Computed values

MnRhPtCu intermetallic in F-43m was studied in DFT-r2SCAN, where its heat of formation equals -0.31 eV per atom. Within DFT-HSE06, Bi$_{12}$ZnO$_{20}$ sillenite is found to have a largest sphere-integrated O moment magnitude of 0.16 μB. Within DFT-r2SCAN, Sr$_3$AgGa$_2$ intermetallic in Cmmm is found to have a number of electrons in occupied 4d states per Ag atom of 9.9, a mean energy of the filled silver 4d states measured from the Fermi level of -4.87 eV, a number of electrons in occupied 4s states per Ga atom of 1.7, a mean energy of the filled gallium 4s states measured from the Fermi level of -5.73 eV, a number of electrons in occupied 4p states per Ga atom of 2.7 and a mean energy of the filled gallium 4p states measured from the Fermi level of -1.16 eV. HfPdGa$_2$ intermetallic in Pnma was studied in DFT-r2SCAN, where its colour parameter L* equals 80, its CIE 1976 a* coordinate equals -3, its CIE 1976 b* coordinate equals 3 and its C*$_{ab}$ equals 4. C$_5$H$_5$NICl in P-1 was studied in r2SCAN+rVV10, where its Bader volume averaged over C sites equals 10.4 Å3, its Bader volume averaged over H sites equals 5.2 Å3, its Bader volume averaged over N sites equals 13.2 Å3, its Bader volume averaged over I sites equals 53.6 Å3 and its Bader volume averaged over Cl sites equals 30.3 Å3. Within r2SCAN+U, Mn$_2$Fe$_3$Cr(PO$_4$)$_6$ in P1 is found to have a K$_0$ of 133 GPa. VMo$_2$ intermetallic in Cmcm was studied in DFT-r2SCAN, where its d$_{NN}$(V–Mo) equals 2.65 Å and its nearest-neighbour Mo–Mo distance equals 2.68 Å. Within DFT-r2SCAN, Cr13Mn3 in Amm2 is found to have a DOS at the Fermi level of 0.40 per eV per atom. TaAu$_8$ intermetallic in I4/mmm was studied in DFT-r2SCAN, where its number of electrons in occupied 5d states per Ta atom equals 4.0, its mean energy of the filled tantalum 5d states measured from the Fermi level equals -2.75 eV, its number of electrons in occupied 5d states per Au atom equals 9.7 and its mean energy of the filled gold 5d states measured from the Fermi level equals -4.53 eV. the calcium bismuth oxide CaBi$_4$O$_9$ in P2/c was studied in DFT-HSE06, where its theoretical bandgap equals 2.19 eV. Within DFT-r2SCAN, Na$_2$Te$_2$O$_5$ in C2/c is found to have an average electron effective mass of 1.60 m0. Within DFT-HSE06, the cesium rubidium manganese bromide CsRb$_2$MnBr$_5$ in I4/mcm is found to have a largest sphere-integrated Mn moment magnitude of 4.40 μB. Within DFT-r2SCAN, CaPd$_2$Al$_2$ intermetallic in P4/nmm is found to have an absorption cross section per particle volume (C$_{abs}$/V) for a small sphere immersed in water, 400 to 700 nm of 36 μm²/μm³ and an absorption cross section per particle volume (C$_{abs}$/V) for a small sphere immersed in water, 700 to 1350 nm of 3.0 μm²/μm³. PuPbO₅ in C2/c was studied in DFT-r2SCAN, where its density of states effective mass for electrons equals 8.4 m0, its conduction band effective density of states N$_c$ at 300 K equals 6.1e+20 cm⁻³, its CB1–CB2 separation within the CBM spin channel equals 0.00 eV, its energy separation to the opposite-spin conduction band minimum equals 0.24 eV, its hole effective mass equals 2.7 m0 and its density of states effective mass of holes equals 3.4 m0. Within r2SCAN+rVV10, the potassium lithium copper chloride KLiCu$_2$Cl$_4$ in I222 is found to have a heat of formation of -1.39 eV per atom. the strontium cobalt fluoride SrCoF$_4$ in I4$_1$/a was studied in r2SCAN+U, where its magnitude of the Co quadrupole coupling constant equals 24.6 MHz, its highest ν$_{NQR}$(Co) equals 5.26 MHz, its V$_{zz}$ at the F nucleus equals 6.19 ×10²¹ V/m² and its F quadrupolar asymmetry parameter η$_Q$ equals 0.09. the cesium gadolinium copper telluride CsGd$_2$CuTe$_4$ in C2/m was studied in r2SCAN+rVV10, where its modulus of the Gd atomic spin moment with SO coupling equals 7.00 μB. YbNi$_2$B$_2$C in I4/mmm was studied in DFT-r2SCAN, where its reflection dip wavelength λ$_{dip}$ equals 480 nm and its reflectance R(λ$_{dip}$) equals 49 %. Within DFT-r2SCAN, the yttrium platinum germanide YPtGe in P-6m2 is found to have a heat of formation of -1.19 eV per atom. Ca$_5$Zn$_2$Al intermetallic in I4/mcm was studied in DFT-r2SCAN, where its partial DOS of Ca 3d states at E$_F$ per eV and Ca atom equals 0.57, its partial DOS of Zn 3d states at E$_F$ per eV and Zn atom equals 0.006 and its partial DOS of Al 3p states at E$_F$ per eV and Al atom equals 0.73. Within DFT-r2SCAN, Sc$_4$PdZnAl$_2$ intermetallic in R-3m is found to have a number of electrons in occupied 3d states per Sc atom of 1.9, a mean energy of the filled scandium 3d states measured from the Fermi level of -1.85 eV, a number of electrons in occupied 4d states per Pd atom of 9.2, a mean energy of the filled palladium 4d states measured from the Fermi level of -3.51 eV, a number of electrons in occupied 3d states per Zn atom of 9.9 and a mean energy of the filled zinc 3d states measured from the Fermi level of -7.33 eV. the cesium lithium cadmium bromide Cs$_2$LiCdBr$_5$ in Cmc2$_1$ was studied in r2SCAN+rVV10, where its Bader volume averaged over Cs sites equals 37.9 Å3, its Bader volume averaged over Li sites equals 3.9 Å3, its Bader volume averaged over Cd sites equals 17.7 Å3 and its Bader volume averaged over Br sites equals 41.4 Å3. Within DFT-r2SCAN, La$_2$Ni$_3$PtGa$_4$ intermetallic in P-4m2 is found to have a ⟨q$_{Bader}$⟩(La) of 1.55 e, a ⟨q$_{Bader}$⟩(Ni) of -0.58 e, a ⟨q$_{Bader}$⟩(Pt) of -1.24 e and a ⟨q$_{Bader}$⟩(Ga) of -0.03 e. CaSc2Cu9 in R-3m was studied in DFT-r2SCAN, where its DOS at the Fermi level equals 0.64 per eV per atom.